Calculated properties

When monoclinic Ca$_{3}$Mg$_{2}$Sn$_{4}$ (C2/m) is calculated with r2SCAN meta-GGA, the atomic volume is 28.2 Å3/atom.
We ran r2SCAN meta-GGA on La2IrSn (P21/m) and found that its theoretical energy band gap is 0.00 eV.
We ran r2SCAN meta-GGA on Sn3PS4F3 (R3) and found that its electron occupation of the 5s subshell per tin atom is 1.8, its occupied Sn 5s band center relative to the valence band maximum is -4.29 eV, its electron occupation of the 5p subshell per tin atom is 1.1, its occupied Sn 5p band center relative to the valence band maximum is -2.90 eV, its electron occupation of the 3p subshell per phosphorus atom is 1.8 and its occupied P 3p band center relative to the valence band maximum is -4.85 eV.
When trigonal Nb$_{10}$Ge$_{6}$C (P$\bar{3}$1m) is calculated with r2SCAN meta-GGA, the worst-axis resistivity scaling figure of merit ρ$_{0}$ × λ is 17.3 ×10⁻¹⁶ Ω m².
When orthorhombic Nd$_{2}$S$_{3}$ is calculated with r2SCAN meta-GGA, the mean Bader charge on neodymium atoms is 1.96 e and the mean Bader charge on sulfur atoms is -1.30 e.
When tetragonal RaHAt (P4/nmm) is calculated with r²SCAN+rVV10 shifted to the HSE06 gap, the real part of the refractive index at 589 nm with the electric field perpendicular to c is 2.20 and the c-axis refractive index at 589 nm is 2.22.
When L21 InAu2Tb is calculated with r2SCAN meta-GGA, the absorptive part of the interband relative permittivity at 0.5 eV is 21, the absorptive part of the interband relative permittivity at 0.75 eV is 51, the absorptive part of the interband relative permittivity at 1 eV is 46, the absorptive part of the interband relative permittivity at 1.25 eV is 38, the absorptive part of the interband relative permittivity at 1.5 eV is 33 and the absorptive part of the interband relative permittivity at 2 eV is 10.
When triclinic C$_{16}$H$_{13}$NO$_{3}$ (P$\bar{1}$) is calculated with r²SCAN+rVV10, the electron occupation of the 2p subshell per nitrogen atom is 3.6 and the occupied N 2p band center relative to the valence band maximum is -3.56 eV.
We ran r²SCAN+rVV10 shifted to the HSE06 gap on triclinic Cs$_{3}$InP$_{2}$ (P$\bar{1}$) and found that its n$_{∞}$ is 2.54, its clamped-ion dielectric permittivity ε(∞) is 6.43, its n(589 nm) is 2.99, its Δn (long-wavelength limit) is 0.214, its birefringence at 589 nm is 0.401 and its photon energy at which the direct absorption coefficient reaches 1 μm⁻¹ is 1.66 eV.
We ran r²SCAN+rVV10 shifted to the HSE06 gap on trigonal RbTmSnCl$_{6}$ (P312) and found that its n$_{∞}$ is 1.78, its clamped-ion dielectric permittivity ε(∞) is 3.17, its n(589 nm) is 1.83, its Δn (long-wavelength limit) is 0.055, its birefringence at 589 nm is 0.063 and its Abbe number is 23.
We ran r2SCAN meta-GGA on monoclinic NiCoS$_{4}$ (P2$_{1}$/c) and found that its closest S–S contact distance is 2.08 Å, its nearest-neighbour Co–S distance is 2.29 Å and its nearest-neighbour Ni–S distance is 2.39 Å.
When triclinic C$_{12}$H$_{16}$Cl$_{2}$MnN$_{2}$O$_{3}$ (P$\bar{1}$) is calculated with HSE06 hybrid DFT, the theoretical smallest valence-to-conduction band separation at the same k-point is 3.82 eV.